First-principles data

Hf₂TiO₆ (space group Pbcn), gap: HSE06, wavelength: 589, thickness: 500
functional: r²SCAN
calculated Kane parameter Ep for the transition across the lowest direct bandgap: 0.00 eV

Ca2InSn (space group Amm2)
functional: r²SCAN
magnetization M: 0.00 μB per atom

BaAu11In (space group C2/m)
functional: r²SCAN
magnetization M: 0.00 μB per atom

LiSrBS3 (space group Pnma), (001) surface
functional: r²SCAN
specific surface energy: 0.34 J m-2

Na₂AsS₃ (space group P2₁/c)
functional: HSE06
calculated minimum direct band gap: 2.97 eV
calculated energy gap including spin-orbit interaction: 2.93 eV
density: 2.29 g/cm3
energy relative to competing phases: 46 meV/atom

KNd₂NbO₆ (011) (space group P2₁/c), against: TiO2
functional: r²SCAN+rVV10
remark: about 0.7 eV more on a face of like energy; 4f levels left out
ionization potential (semilocal DFT): 4.11 eV
electron affinity (semilocal DFT): -0.05 eV

HfW₂₃N₄₈ (space group C222)
functional: r²SCAN
remark: the magnetic order is undecided
magnetization M: 0.03 μB per atom

CuMg₅O₆ (space group C2/m)
functional: r²SCAN+U+rVV10
incompressibility: 171 GPa